DFT results

Compound; Symmetry; System; Functional; Remark; ¹⁷O hyperfine coupling (A_xx + A_yy + A_zz)/3 [MHz]; ¹⁷O anisotropic hfi parameter (A∥ − a)/2 [MHz]; Oxygen-17 quadrupole coupling constant (QCC) [MHz]; net spin within the atom's Voronoi cell [electrons]
monoclinic HfO2; P21/c; F on O's site next to Sn on Hf's site, charge 0, spin 1/2, on the O site with 3 Hf at a mean 2.08 Å, about C1 symmetry, nucleus: O with 3 Hf at 2.12 to 2.22 Å and 1 Sn at 2.32 Å, 2.32 Å from the atom with the most spin; PBEsol on HSE06 geometries; this charge is never the stable one; -40.4; -8.11; -0.93; 0.066